Relaxed structures from a DFT study of Cd on In's site next to S on P's site in InP (F-43m)

They can include metastable forms, forms that only their symmetry keeps from distorting, and reference structures, such as a clean host or a free molecule. Many lattices were held, and may come from another functional. Learned potentials proposed many of the starting structures, and made any amorphous part.

A supercell with the defect (1 Cd, 107 In, 107 P and 1 S atoms), relaxed in r2SCAN:
216
Lattice="0 0 17.7201 0 17.7203 0 -17.7203 0 0" pbc="T T T"
In -5.914 -0.001 0.001
In -14.783 2.937 0.026
In -8.864 2.955 -0.001
In -11.814 5.907 -0.001
In -5.912 5.912 0
In -14.765 8.857 -0.001
In -8.86 8.861 -0.001
In -11.809 11.809 0
In -0.001 11.807 0.001
P -16.256 1.466 1.487
P -10.339 1.477 1.475
P -4.417 1.475 1.458
P -13.288 4.432 1.476
P -7.379 4.425 1.477
P -1.477 4.427 1.477
P -16.243 7.381 1.475
P -10.335 7.385 1.478
P -4.43 7.382 1.478
P -13.296 10.341 1.477
P -7.382 10.338 1.479
P -1.475 10.329 1.476
P -16.245 13.304 1.459
P -10.339 13.29 1.478
P -4.434 13.286 1.491
P -13.294 16.244 1.477
P -7.392 16.245 1.475
S -1.508 16.212 1.508
In -14.76 0.032 2.938
In -17.689 2.961 2.939
In -2.949 5.903 2.949
In -11.818 14.772 2.948
In -8.869 0.004 2.955
In -2.992 0.027 2.992
In -5.899 2.949 2.951
In -11.815 2.956 2.953
In -14.765 5.906 2.953
In -8.857 5.903 2.954
In -17.717 8.852 2.956
In -11.817 8.864 2.954
In -5.906 8.856 2.954
In -14.772 11.822 2.951
In -8.865 11.815 2.954
In -2.951 11.797 2.951
In -17.694 14.729 2.991
In -5.924 14.769 2.951
P -13.28 1.478 4.44
P -7.382 1.477 4.426
P -1.459 1.475 4.417
P -16.242 4.441 4.441
P -10.336 4.431 4.431
P -4.427 4.429 4.427
P -13.289 7.384 4.431
P -7.382 7.382 4.43
P -1.478 7.382 4.43
P -16.243 10.338 4.427
P -10.338 10.338 4.43
P -4.432 10.335 4.432
P -13.292 13.293 4.427
P -7.385 13.288 4.432
P -1.491 13.286 4.435
P -10.339 16.242 4.43
P -4.434 16.229 4.434
P -16.245 16.261 4.417
In -11.809 0 5.911
In -5.91 0.006 5.91
In -0.001 -0.001 5.913
In -2.952 2.948 5.899
In -14.765 2.955 5.906
In -8.858 2.956 5.905
In -11.812 5.908 5.908
In -5.906 5.905 5.905
In 0 5.911 5.912
In -14.764 8.863 5.905
In -8.861 8.859 5.904
In -2.954 8.856 5.906
In -17.714 11.81 5.91
In -11.816 11.815 5.905
In -5.909 11.812 5.908
In -14.772 14.769 5.899
In -8.865 14.767 5.905
In -2.951 14.769 5.923
P -16.243 1.477 7.384
P -10.335 1.48 7.385
P -4.427 1.477 7.381
P -13.289 4.431 7.384
P -7.382 4.431 7.382
P -1.477 4.424 7.379
P -16.241 7.386 7.386
P -10.336 7.384 7.384
P -4.431 7.382 7.382
P -13.289 10.338 7.382
P -7.384 10.336 7.384
P -1.479 10.338 7.382
P -16.243 13.293 7.382
P -10.338 13.29 7.382
P -4.432 13.288 7.385
P -13.295 16.243 7.378
P -7.382 16.241 7.382
P -1.475 16.245 7.391
In -14.765 0 8.863
In -8.86 0.001 8.859
In -2.956 0.004 8.868
In -11.816 2.955 8.864
In -5.905 2.956 8.857
In 0 2.955 8.863
In -14.765 5.904 8.864
In -8.861 5.905 8.861
In -2.954 5.903 8.856
In -11.816 8.859 8.861
In -5.905 8.859 8.861
In 0.001 8.86 8.86
In -14.764 11.815 8.857
In -8.861 11.816 8.861
In -2.954 11.814 8.865
In -17.717 14.765 8.868
In -11.817 14.766 8.856
In -5.906 14.766 8.865
P -13.292 1.478 10.339
P -7.386 1.48 10.334
P -1.475 1.477 10.339
P -16.242 4.428 10.339
P -10.338 4.431 10.337
P -4.43 4.431 10.336
P -13.289 7.382 10.337
P -7.384 7.384 10.336
P -1.478 7.385 10.336
P -16.241 10.334 10.334
P -10.336 10.336 10.336
P -4.431 10.338 10.338
P -13.289 13.289 10.336
P -7.382 13.289 10.338
P -1.478 13.29 10.338
P -16.243 16.245 10.339
P -10.335 16.242 10.335
P -4.43 16.242 10.338
In -17.718 0.002 11.822
In -11.814 0.001 11.813
In -5.912 0 11.808
In -14.773 2.947 11.823
In -8.864 2.955 11.816
In -2.953 2.956 11.815
In -11.815 5.905 11.815
In -5.908 5.908 11.812
In 0.001 5.906 11.813
In -14.765 8.856 11.816
In -8.861 8.859 11.815
In -2.954 8.864 11.817
In -11.813 11.812 11.812
In -5.906 11.815 11.815
In 0 11.809 11.808
In -14.765 14.767 11.814
In -8.857 14.766 11.817
In -2.949 14.772 11.817
P -16.245 1.475 13.303
P -10.34 1.478 13.291
P -4.441 1.478 13.28
P -13.291 4.429 13.291
P -7.384 4.431 13.289
P -1.476 4.432 13.288
P -16.242 7.381 13.292
P -10.338 7.383 13.289
P -4.43 7.384 13.289
P -13.289 10.336 13.289
P -7.382 10.338 13.289
P -1.477 10.341 13.295
P -16.242 13.279 13.279
P -10.336 13.29 13.289
P -4.427 13.293 13.292
P -13.288 16.244 13.287
P -7.379 16.244 13.295
P -1.477 16.243 13.293
In -8.864 0.001 14.764
In -2.939 0.031 14.759
In -11.824 2.947 14.773
In -0.025 2.937 14.783
In -5.906 2.955 14.765
In -14.773 5.896 14.773
In -8.864 5.904 14.765
In -2.953 5.905 14.764
In -11.816 8.856 14.765
In -5.905 8.863 14.764
In 0.001 8.857 14.765
In -14.765 11.814 14.765
In -8.858 11.815 14.764
In -2.951 11.822 14.772
In -17.689 14.781 14.758
In -11.815 14.767 14.764
In -5.899 14.769 14.771
In -14.783 17.695 14.783
P -13.304 1.475 16.245
P -7.384 1.477 16.243
P -16.245 4.417 16.245
P -10.34 4.429 16.242
P -4.44 4.44 16.242
P -13.292 7.381 16.242
P -7.386 7.386 16.24
P -1.475 7.381 16.243
P -16.243 10.336 16.243
P -10.334 10.335 16.24
P -4.427 10.339 16.243
P -13.28 13.28 16.242
P -7.382 13.294 16.243
P -1.459 13.303 16.245
P -10.339 16.245 16.243
P -4.417 16.262 16.245
P -1.488 1.465 16.254
P -16.255 16.233 16.254
In -11.822 0.002 17.717
Cd -17.67 0.051 17.669
In -2.939 2.961 17.689
In -17.718 5.898 17.718
In -2.956 8.852 17.716
In -5.911 11.81 17.714
In -2.992 14.728 17.692
In -14.76 14.782 17.689
In -8.869 14.765 17.716
